Computed values

According to MACE-MPA-0 (machine-learned potential), CuPtO2 (110) (space group Pmna, #53) (thickness t = 4.9 Å) has a surface energy per unit area of 1.09 J/m². According to DFT (PBEsol), Al2ScP3 (11-20) (space group P-6m2, #187) (thickness t = 7.3 Å) (remark: doubtful: it includes the strain energy of another functional's geometry) has a surface energy per unit area of 1.16 J/m². At the PET-OMat-S+D3(BJ) (machine-learned potential) level, the (100) surface of YSc4N5 (space group C2/m) (4.7 Å film) shows a surface energy per unit area of 3.47 J/m². According to DFT (r2SCAN), β-tin nitride (0001) (thickness t = 3.4 Å) has a surface energy per unit area of 0.99 J/m².